First-principles data

According to DFT-PBEsol, NbTiC2 [R-3m] (+5.4% shear strain between [1-100] and [11-20]) has an electronic density of states near the Fermi level (within about 0.2 eV) of 0.323 states/eV per atom, an average band velocity magnitude at EF of 5.978 10⁵ m/s, an E(ε) − E(0) of 20.89 meV/atom and a shearing stress of 11.70 GPa.

According to WC, TiHfRu2N2 [P4mm] has an electronic density of states near the Fermi level (within about 0.2 eV) of 1.178 states/eV per atom.